formula & symmetry & system & method & result \\
\hline
Sb2 Zn1 Zr6(10-10) slab & P-62m & 13.2 Å thick layer & r2SCAN & mean distance to the nearest neighbour 2.845 Å; distance between the film's outermost nuclei 11.36 Å; shortest distance between two atoms 2.680 Å \\
NbW3Mo2 & Imma & (110) surface, 6.1 Å film & r2SCAN & mean distance to the nearest neighbour 2.617 Å; distance between the film's outermost nuclei 5.029 Å; shortest distance between two atoms 2.519 Å \\
Fe4 Hf5 Nb1(110) slab & P4/mmm & 6.6 Å thick layer & r2SCAN & mean distance to the nearest neighbour 2.694 Å; distance between the film's outermost nuclei 4.559 Å; shortest distance between two atoms 2.629 Å \\
InBi & - & (010) film, about 8 Å thick (on the ordered crystal's own axes), with Tl for the outermost In & PBEsol & mean distance to the nearest neighbour 3.110 Å; height between the outermost atoms 5.782 Å; distance from a replaced site to the nearest atom of the rest of the film 3.111 Å \\
Co1 Ni1 Te4(010) slab & C2/m & 3.8 Å thick layer & PBEsol & mean distance to the nearest neighbour 2.411 Å; distance between the film's outermost nuclei 1.959 Å; shortest distance between two atoms 2.402 Å \\
Co1 Mo2 Ni1(100) slab & I4/mmm & 3.7 Å thick layer & r2SCAN & mean distance to the nearest neighbour 2.393 Å; distance between the film's outermost nuclei 1.925 Å; shortest distance between two atoms 2.380 Å \\
Mg2Ir3Zn3 & Amm2 & (010) surface, 11.8 Å film & r2SCAN & mean distance to the nearest neighbour 2.564 Å; distance between the film's outermost nuclei 9.804 Å; shortest distance between two atoms 2.503 Å \\
Ag3Cu & P4/nmm & (100) surface, 4.3 Å film & r2SCAN & mean distance to the nearest neighbour 2.653 Å; distance between the film's outermost nuclei 2.966 Å; shortest distance between two atoms 2.403 Å \\
ZrPd4Zn5 & P4/mmm & (110) surface, 6.5 Å film & r2SCAN & mean distance to the nearest neighbour 2.602 Å; distance between the film's outermost nuclei 4.484 Å; shortest distance between two atoms 2.525 Å \\
Ge1 Rh2 Si1 Sr1(110) slab & P4/nmm & 6.3 Å thick layer & r2SCAN & mean distance to the nearest neighbour 2.568 Å; distance between the film's outermost nuclei 4.423 Å; shortest distance between two atoms 2.337 Å \\
TiSi2-type RuAl2(010) slab & - & 10.0 Å thick layer & r2SCAN & mean distance to the nearest neighbour 2.554 Å; distance between the film's outermost nuclei 9.082 Å; shortest distance between two atoms 2.544 Å \\
Mo4 Si3 W1(101) slab & I4/mcm & 8.7 Å thick layer & r2SCAN & mean distance to the nearest neighbour 2.517 Å; distance between the film's outermost nuclei 7.403 Å; shortest distance between two atoms 2.476 Å \\
double perovskite Ba2HoNbO6(110) slab & - & 11.9 Å thick layer & PBEsol & mean distance to the nearest neighbour 2.143 Å; distance between the film's outermost nuclei 11.24 Å; shortest distance between two atoms 1.833 Å \\
Al1 Au1 Ca1(10-10) slab & P-62m & 12.3 Å thick layer & r2SCAN & mean distance to the nearest neighbour 2.783 Å; distance between the film's outermost nuclei 11.35 Å; shortest distance between two atoms 2.668 Å \\
Bi3 Sc1 Se6(010) slab & P21/m & 8.0 Å thick layer & PBEsol & mean distance to the nearest neighbour 2.691 Å; distance between the film's outermost nuclei 6.778 Å; shortest distance between two atoms 2.548 Å \\
LiCaGaN2 & P21/c & (010) surface, 13.8 Å film & HSE06 & mean distance to the nearest neighbour 2.049 Å; distance between the film's outermost nuclei 12.31 Å; shortest distance between two atoms 1.823 Å \\